First-principles data

| crystal | space group | method | result |
|---|---|---|---|
| intermetallic PdCu2Ag | #123 | r2SCAN | Pd 4d orbital occupancy per atom 9.5; Pd 4d-band center vs. EF (occupied states) -2.64 eV; Cu 3d orbital occupancy per atom 9.8; Cu 3d-band center vs. EF (occupied states) -2.30 eV; Ag 4d orbital occupancy per atom 9.8; Ag 4d-band center vs. EF (occupied states) -5.05 eV |
| intermetallic La2MgIr3Ga4 | #115 | r2SCAN | theoretical band gap in the presence of spin-orbit coupling 0.00 eV |
| AgBF5 | #85 | r2SCAN | bulk elastic modulus 36 GPa |
| CdPb2O2ICl | #8 | r²SCAN+rVV10 shifted to the HSE06 gap | static refractive index n(0) 2.27; electronic dielectric constant 5.16; optical constant n at 589 nm 2.38; long-wavelength birefringence 0.098; double refraction for 589 nm light 0.122; Vd 15 |
| scandium silicide (Sc3Si5) | #43 | r2SCAN | Im ε_inter at ħω = 0.5 eV 46; Im ε_inter at ħω = 0.75 eV 39; Im ε_inter at ħω = 1 eV 33; Im ε_inter at ħω = 1.25 eV 34; Im ε_inter at ħω = 1.5 eV 28; Im ε_inter at ħω = 2 eV 23 |
| Cs3TlCe2Te6 | C2/m | r²SCAN+rVV10 | volume 42 A^3/atom |
| Zr2CSe | #166 | r2SCAN | 4d-projected local density of states at the Fermi level per eV per zirconium atom 0.46; 2p-projected local density of states at the Fermi level per eV per carbon atom 0.027; 4p-projected local density of states at the Fermi level per eV per selenium atom 0.049 |
| SrAs2O6 | #162 | r2SCAN | pressure derivative of the band gap 63.3 meV/GPa; theoretical volume deformation potential of the band gap aV -7.42 eV; theoretical derivative of the smallest direct gap with respect to ln V -8.07 eV; K 117 GPa |
| Cu4MnTe4 | I-42m | r2SCAN | theoretical band gap in the presence of spin-orbit coupling 0.00 eV |
| ZnSiF6·6H2O | #148 | r²SCAN+rVV10 | shortest H–O distance 0.97 Å; shortest Si–F distance 1.69 Å; shortest Zn–O distance 2.08 Å |
| sodium neptunium niobium nitride (Na3Np2NbN6) | #2 | r2SCAN | shortest Nb–N distance 2.04 Å; shortest Np–N distance 2.10 Å; shortest Na–N distance 2.52 Å |
| strontium tin silicide (Sr4Sn5Si2) | #10 | r2SCAN | EFG Vzz (Si) -1.92 ×10²¹ V/m²; (Vxx − Vyy)/Vzz at the Si site 0.81 |